First-principles data

optB88-vdW on rev-vdW-DF2 geometries run on clean (110) facet of NiAl, ordered monolayer of the thiol C10H5F17S (R-SH → RS* + ½ H2, R = 1H,1H,2H,2H-perfluorodecyl), 2.47 molecules per nm², 2 per cell (remark: not checked against measurements) finished: reaction energy per molecule (from the uncoated surface and the gas, negative if favourable) = -2.14 eV
RPBE//r2SCAN+rVV10 run on bare monoclinic WO3(001), ligand transfer O* + SO2Cl2 → O-SO2Cl* + Cl*, which hands Cl to a top W atom (originally bonded to 5 O), 1.08 nm² cell (remark: not checked against measurements) finished: activation barrier (from the adsorbed state) = 2.08 eV, transition-state energy (relative to the separated reactants) = 2.41 eV, reverse barrier = 1.54 eV, overall barrier (largest rise from any state to a later one) = 2.41 eV
PBEsol on HSE06 geometries run on o-HfO2 (Pca2_1, #29), complex formed by an O vacancy defect and Sc incorporated on the Hf sublattice, charge +2, spin 1/2, on the O site with 3 Hf at a mean 2.10 Å, about C1 symmetry, nucleus: O with 2 Hf at 2.06 to 2.18 Å and 1 Sc at 2.09 Å, 2.73 Å from the atom with the most spin (remark: the electron may be partly the host's own; the sign means little, as η is near 1) finished: quadrupole coupling eQVzz/h of ¹⁷O = -0.86 MHz
r2SCAN-D4//ωB97X-D3(BJ) run on reactant-side complex (gas-phase ligand exchange, PtCl2(CO)2 + Al(C2H5)3 → Pt(C2H5)Cl(CO)2 + Al(C2H5)2Cl), singlet (remark: not checked against measurements) finished: enthalpy at 298 K relative to the separated reactants = -49.8 kJ/mol
r2SCAN+rVV10 on rev-vdW-DF2 geometries run on H/Si(110) (1 ML, on-top sites), ordered monolayer of the alkyne C12H5F17 (Si-H* + R-C≡CH → Si-CH=CHR*, R = 1H,1H,2H,2H-perfluorodecyl), 3.19 molecules per nm², 2 per cell (remark: not checked against measurements) finished: reaction energy per molecule (from the uncoated surface and the gas, negative if favourable) = -2.88 eV
r2SCAN on r2SCAN+rVV10 geometries run on α-cristobalite SiO2(101) with 4.9 single silanols per nm², O atom (in Cl2HO3Si; bonded to 2 O) of the adsorbed product of the step O-SiHCl2* + O3 → O-SiCl2(OOOH)* (earlier: SiHCl3 binds at O-H and loses Cl as HCl), coverage 0.61 per nm² (remark: the product may have lower forms) finished: Bader charge of O (ground state) = -0.04 e
r²SCAN run on wurtzite AlN (P6_3mc, #186), As incorporated on the N sublattice, net spin 2 μB at charge +2 and 1 μB at charge +1 (remark: the spin is unsure; this method missed its lab check) finished: transition level above valence band (+2/+1) = 0.16 eV, transition level below conduction band (+2/+1) = 4.75 eV
r²SCAN run on a-InGaZnO (In:Ga:Zn = 5:1:6), O atom (bonded to 3 In; 2.94 Å from the defect) at an O vacancy holding one H (charge +1; as H on metal; the missing O was bonded to 3 In and 1 Ga; nearest metals Ga at 1.7 Å, In at 2.4 Å, In at 2.4 Å, In at 2.8 Å and Zn at 3.5 Å) (remark: not checked against measurements; a learned potential made the glass; without the cell's charged background, about 0.2 eV higher per unit of positive charge; with the core hole its sign may differ) finished: initial-state O 1s binding-energy shift (relative to its element's mean in the defect-free film) = -0.41 eV, initial-state O 1s binding-energy shift (relative to the same atom without the defect) = 0.24 eV
r2SCAN + T-matrix run on α-Al2O3 (R-3c, #167), Er incorporated on the Al sublattice, neutral (remark: not checked against measurements) finished: lowest resonant phonon-scattering frequency (sharp or broad, from the scattering phase shifts) = 3.0 THz
r²SCAN run on nickel silicide (NiSi) (Pnma, #62), vacancy-assisted K migration, on Si's site, paired with a vacancy of Si, axes b < a < c (remark: this method missed its lab check; an upper bound) finished: activation energy of diffusion at a fixed vacancy concentration = 0.18 eV
rev-vdW-DF2//r2SCAN+rVV10 run on fluorinated (111) surface of cubic bixbyite In2O3, 3.4 F atoms/nm², reaction In* + F* + NH3(g) → In(NH2)* + HF(g) at a top In atom (originally bonded to 3 O and 3 F), 1.78 nm² cell (remark: not checked against measurements) finished: reaction energy of the ligand's uptake = 0.49 eV
r²SCAN run on amorphous Ga-Zn-O with Ga:Zn = 1:2, Zn atom (bonded to 3 O; to 4 O without the defect; 2.41 Å from the defect) at an O vacancy (charge +2; the missing O was bonded to 1 Ga and 2 Zn; nearest metals Zn at 2.4 Å, Ga at 2.4 Å, Zn at 3.0 Å, Zn at 3.2 Å and Zn at 3.5 Å) (remark: such values missed their lab check; a learned potential made the glass) finished: quadrupole coupling C_Q of ⁶⁷Zn = 57.4 MHz, field-gradient asymmetry η = 0.26
PBEsol run on polar orthorhombic (Pca21) HfO2 with Al on 3.12% of the cation sites and P on 3.12% of the cation sites, stress-free, one quasi-random Hf30AlPO64 cell (remark: not checked against measurements; a more distorted form of the stress-free polar phase is lower) finished: lattice constant a = 5.240 Å, lattice constant b = 5.010 Å, lattice constant c = 5.040 Å
LAK ΔSCF on r2SCAN geometries run on amorphous In-Zn-O with In:Zn = 1:5, In atom (with a share of the trapped electrons; neighbours O at 2.13, 2.14 and 2.15 Å; nearest metal Zn at 2.50 Å; 3.14 Å from the defect) at interstitial H (charge -1; as a hydroxyl; nearest metals Zn at 2.5 Å, Zn at 2.6 Å, Zn at 2.6 Å, Zn at 2.7 Å and In at 2.7 Å) (remark: not checked against measurements; a learned potential made the glass; it may ionize in a larger cell; metals trap two of the electrons, and in HSE06 such forms are almost never as stable as charge +1; includes a lasting rearrangement of the glass; without the cell's charged background, about 0.2 eV higher per unit of positive charge) finished: core-level In 3d binding-energy shift (relative to its element's mean in the defect-free film) = -0.48 eV
r²SCAN run on tantalum aluminum carbide (Ta2AlC) (P6_3/mmc, #194), interstitial Li (Li(i)) diffusion (remark: not checked against measurements) finished: migration barrier (within the (001) plane) = 0.64 eV, upper bound on the migration barrier (in all three dimensions) = 5.26 eV, solution energy at the highest saddle (against bulk Li) = 2.23 eV
HSE06 run on an interstitial O2 molecule in amorphous In-Zn oxide (In:Zn = 1:1), at a site beside a void where it rests at charge 0 as a triplet O2 molecule, with O bonded to no metal, and O bonded to In at 2.41 Å, In at 2.62 Å (remark: a learned potential made the glass; not checked against measurements, and a related check on crystals missed; one site in one model) finished: transition level below conduction band (0/-2) = 0.40 eV, transition level below conduction band (0/-1) = 0.84 eV, transition level below conduction band (-1/-2) = -0.05 eV